DFT results

As2Se3 [C2/m], two-dimensional structure, 4-layer
functional: PBE0@PBE
computed lowest direct band-gap energy E_dir: 1.720 eV
observed: bulk As2Se3 (phase not stated): smallest direct gap = 2.2 eV (single crystal, optical absorption and photoconduction)